With transition-state theory with Eckart tunneling on ωB97M-V//ωB97X-D3(BJ), we obtain for the bimolecular gas-phase exchange MoO₂I₂ + TiCl₄ → MoO₂ClI + TiCl₃I (remark: not checked against measurements) a log10 of the reaction probability per collision (100 °C, high-pressure limit) of -10.3, a log10 of the reaction probability per collision (200 °C, high-pressure limit) of -9.4, a log10 of the reaction probability per collision (300 °C, high-pressure limit) of -8.8 and a log10 of the reaction probability per collision (400 °C, high-pressure limit) of -8.4.
Calculations on the band of the antisymmetric stretch of H bonded to Mo and Si (mixed with the symmetric stretch of H bonded to Mo and Si; 2 modes per cell) at the reacting site before the step Cl* + SiH3* → SiH3Cl (earlier: SiH3Cl dissociates at its bond to Cl) on bare Mo(110) (1.1 nm² cell) with r²SCAN+rVV10 (remark: not checked against measurements) yield an infrared intensity (per cell, field normal to the surface) of 2.0 km/mol.
Calculations on platinum dialuminide in No. 225 (C1 fluorite lattice, fully relaxed shear along [11̄0] on the (111) plane) with RPBE (remark: not checked against measurements; in r2SCAN an instability sets in before the peak) yield an engineering shear strain at the peak stress of 11.4 %.
With HSE06 on r²SCAN geometries, we obtain for an O atom (bonded to 1 In, 1 Ga and 1 Zn; 2.82 Å from the defect) at an O vacancy (charge 0; the missing O was bonded to 3 Ga; nearest metals Ga at 1.4 Å, Ga at 1.7 Å, Ga at 2.4 Å, Ga at 3.5 Å and In at 3.6 Å) in amorphous InGaZnO_x (In/Ga/Zn molar ratio 1/4/1) (remark: such values missed their lab check; a learned potential made the glass) a quadrupole coupling C_Q of ¹⁷O of 5.76 MHz.
With r²SCAN+rVV10//rev-vdW-DF2, we obtain for the reaction Rh(acac)3* → Rh(acac)2* + acac* on Rh(211) precovered with 1.1 acac per nm² (1.78 nm² cell, acac: acetylacetonate) (remark: the same calculation in rev-vdW-DF2 missed its lab check on clean surfaces' barriers; DFT didn't follow the whole path; the slab's lower magnetic state isn't used) an activation barrier from the adsorbed reactant of 1.37 eV.
With LDA on PBEsol geometries, we obtain for randomly placed interstitial C atoms in NiAl in Pm-3m (11.8 per 100 lattice sites, begun on the site that a DFT search chose) (remark: the interstitials may not be on their most stable site; many interstitials left their starting site; many defects may have changed form on relaxing; a cell changed shape, which a film might not allow; not fully relaxed) a change in energy per interstitial (if begun instead on the site that a learned potential chose) of 0.03 eV.
With rev-vdW-DF2, we obtain for an ordered monolayer of C6H6O (R-OH → RO* + ½ H2, R = phenyl) on clean Ru(0001) (Γ = 4.54 molecules nm⁻², 2/cell) (remark: this kind of calculation missed its lab check; such tilts were far too large) a mean tilt of the tails from the surface normal of 38.5 degrees.
Calculations on intact adsorbed NH3 on bare GaAs(110) (coverage 0.74 per nm²) with r²SCAN on r²SCAN+rVV10 geometries yield a shift of the vacuum level by the adsorbate (relative to the adsorbate-free surface) of -0.52 eV.
Calculations on As_N-F_N in wurtzite gallium nitride (charge +1, spin 1/2, about C1 symmetry, nucleus: Ga with 4 N at 1.94 to 1.96 Å, 3.15 Å from the atom with the most spin) with HSE (remark: this charge is never the stable one; the isotropic part lacks core polarization) yield a principal ⁶⁹Ga hyperfine value (smallest in size) of 41.6 MHz, a principal ⁶⁹Ga hyperfine value (middle in size) of 42.2 MHz and a principal ⁶⁹Ga hyperfine value (largest in size) of 51.2 MHz.
Calculations on Rh_Y in yttrium aluminum garnet (YAG) (atoms exchanged with reservoirs of the pure elements) with r²SCAN with HSE06 band edges (remark: not checked against measurements) yield a formation energy with Fermi level in mid gap of 9.87 eV and a most stable charge with Fermi level in mid gap of -1 e.
Calculations on a regular Ge-Ge bond near the interface of GeO2 on Ge(001) (model 2) (0.3 Å into the Ge from interface 1, at a site bonded to 3 Ge + 1 O) with HSE (remark: one site in one model) yield a net spin moment (charge state 0) of 0.00 μB and a shortest distance across the site, Ge-Ge (charge state 0) of 2.44 Å.
Calculations on zb-AlN:Mg,V with Mg on 25% and V on 12.5% of cation sites (zero pressure, one Al₃₀Mg₁₂V₆N₄₈ SQS) with GGA-PBEsol (remark: not checked against measurements) yield a lattice constant a of 4.465 Å.
Calculations on In_Cd-Na_Cd in zinc-blende cadmium telluride in No. 216 (charge 0, atom: In with 4 Te at 2.78 to 2.84 Å, part of the defect) with r²SCAN yield a Bader charge of In (ground state) of 0.84 e.
Calculations on F at a vacancy of Ru near Ru on Al's site in ruthenium aluminide in No. 221 with r²SCAN (remark: it's magnetic in only some functionals) yield a distance from the F defect atom to the nearest Ru site of the perfect lattice of 0.98 Å.
With r²SCAN with semicore states, we obtain for a Zn atom (bonded to 4 O at 1.93 to 2.08 Å) in amorphous In-Zn oxide (In:Zn = 1:1) (defect-free, quenched sample 6) (remark: such values missed their lab check; a learned potential made the glass) a quadrupole coupling C_Q of ⁶⁷Zn of -20.9 MHz.
With DD-r²SCAN, we obtain for scandium on the silicon site next to vanadium on the silicon site in 4H-silicon carbide (lowest formation energy configuration for each q) (remark: not checked against measurements) a lowest principal value of the elastic dipole (positive if it expands the crystal) (charge +1, Fermi level at the valence band top) of 8.9 eV, a middle principal value of the elastic dipole (positive if it expands the crystal) (charge +1, Fermi level at the valence band top) of 18.3 eV and a highest principal value of the elastic dipole (positive if it expands the crystal) (charge +1, Fermi level at the valence band top) of 21.3 eV.